First-principles data

Pca2₁ Hf0.5Zr0.5O2 with 6.25% Gd on cation sites, compensated by vacancies on 1.56% of O sites, biaxially strained (0%) (001) film, single Hf15Zr15Gd2O63 SQS, coherent polarization reversal through the tetragonal structure by HSE06 on r2SCAN+rVV10 geometries (remark: 4f levels left out) => calculated bandgap (at the transition state) 5.26 eV
gas-phase dissociative attachment (e + CF3CH2CF3 → CF3⁻ + CF3CH2), parent molecule: 1,1,1,3,3,3-hexafluoropropane by r2SCAN-D4//ωB97X-D3(BJ) (remark: not checked against measurements) => 0 K thermochemical limit for the reaction 2.31 eV
the aqueous cleavage of the Si-O bond of Si(OH)3-OSiH3 (a cluster model of SiO2) by HF, 3 further explicit waters, etchant at 1 mol/L, associative path by ωB97M-V/SMD//B3LYP-D4 (remark: this method missed its lab check; in ωB97M-V/SMD it lies below a neighboring minimum, so is no barrier from that side) => relative Gibbs energy of TS2 (hydrogen transfer, 25 °C, separated reactants as zero) 40.1 kJ mol⁻¹, Gibbs energy ΔG of the Si–O bond-breaking transition state TS3 at 25 °C referenced to infinitely separated reactants 37.5 kJ mol⁻¹
gas-phase reaction PCl2(NHMe) → PCl2 + NHMe by a collision-limit estimate on ωB97M-V//PBE0-D3(BJ) (remark: not checked against measurements) => maximum possible log10 k∞ at 200 °C, k∞ in s⁻¹ -17.2, maximum possible log10 k∞ at 300 °C, k∞ in s⁻¹ -10.9, maximum possible log10 k∞ at 400 °C, k∞ in s⁻¹ -6.5
tetragonal (P42/nmc) Hf0.5Zr0.5O2 co-doped with 3.12 at.% Ga and 3.12 at.% Ta (cation basis), stress-free, Hf15Zr15GaTaO64 SQS supercell, one configuration by PBEsol (remark: the same calculation in r2SCAN+rVV10 missed its lab check) => ΔE vs. Pca2_1 33.9 meV per formula unit
hydroxylated m-ZrO2(-111) surface (4.5 bridging OH/nm²), reaction O-H* + Hf(NMe2)4 → O-Hf(NMe2)3* + HNMe2 (Hf(NMe2)4 = tetrakis(dimethylamido)hafnium) at a full inhibitor layer of trimethoxy(propyl)silane (bound by Si(nPr)(OMe)3 + H* → SiC5H13O2* + CH4O; 2.3 per nm²), 10 Pa gas pressure, 1.33 nm² cell by transition-state theory on optB88-vdW//r2SCAN+rVV10 (remark: not checked against measurements; from a constrained structure, not a true saddle; with estimated vibrations) => activation energy for reaction out of the adsorbed state from the Arrhenius equation at 250 °C 3.87 eV, log10[k(250 °C)/s⁻¹] for the adsorbed precursor state reacting -30.2, log10 of the reaction probability per surface collision at 250 °C -42.7
Al7GaN8 [Cm], Cr replacing Al, atomically ordered alloy, substitution at the 4b Wyckoff site, 4 neighbouring N atoms, average site–N distance 1.89 Å by HSE06 (remark: this method missed its lab check on levels) => photoluminescence linewidth at 300 K for recombination of a conduction-band electron with the defect in charge state +1 0.69 eV
otherwise H-terminated diamond (111) surface, reaction C2H2(g) → C2H2* (addition to dangling bonds; one C atom bonds to the bare site) at a bare C atom, H adsorbed on a neighbouring C atom, 0.88 nm² slab cell by r2SCAN+rVV10 => length of the newly formed C-C bond in the product 1.54 Å
electron-induced dipolar dissociation of gaseous AlHBr2 into H⁻ and AlBr2⁺ by PBE0-D3(BJ)//ωB97X-D3(BJ) (remark: not checked against measurements) => 0 K thermochemical limit for the reaction 10.35 eV
reduced-density amorphous InGaZnO4 (ρ = 4.75 g cm⁻³), O atom (of a hydroxyl; neighbours In at 2.23 Å (which has 5 O), In at 2.26 Å (5 O), Zn at 2.37 Å (4 O); H at 0.966 Å; 0.97 Å from the defect) at interstitial H (charge +1; as a hydroxyl; nearest metals In at 2.7 Å, In at 2.8 Å, Zn at 2.9 Å, In at 3.2 Å and In at 3.6 Å) by r2SCAN ΔSCF (remark: a learned potential made the glass; includes a lasting rearrangement of the glass; without the cell's charged background, about 0.2 eV higher per unit of positive charge) => ΔBE(O 1s) relative to the O mean in the defect-free film 1.92 eV
otherwise H-covered GaN(0001)-2×2 with N adatoms, reaction SiH3* + H* → SiH4(g) (recombinative desorption) at an adatom and the nearest rest atom (N-SiH3 and Ga-H), 1.05 nm² cell by HSE06-D3(BJ)//r2SCAN+rVV10 (remark: not checked against measurements) => reaction energy ΔEr to the isolated products 3.70 eV, E_rxn, adsorbed final state, no desorption 3.09 eV, ΔE_des of the gaseous product 0.61 eV
clean Ru(0001), (1-ethyl-1,4-cyclohexadiene)(ethylbenzene)ruthenium adsorbed on a full inhibitor layer of bis(dimethylamino)dimethylsilane (bound by SiMe2(NMe2)2 → SiC6H17N2* + ½ H2; 1.9 per nm²), less one molecule per cell,, cell footprint 1.57 nm² by transition-state theory on rev-vdW-DF2//r2SCAN+rVV10 (remark: not checked against measurements; with estimated vibrations) => activation energy for molecular desorption from the Arrhenius equation at 250 °C 1.27 eV, log10 k_des (k_des in s⁻¹) for desorption of the intact molecule at 150 °C 2.0, log10 k_des (k_des in s⁻¹) for desorption of the intact molecule at 250 °C 4.9, log10 k_des (k_des in s⁻¹) for desorption of the intact molecule at 350 °C 6.9